First-principles data

Calculations on 189Os Mössbauer spectroscopy of PaSc2Os3 (P-3m1) with r2SCAN yield a mean isomer shift δ (vs. ¹⁸⁹Ir source) of -1.11 mm/s.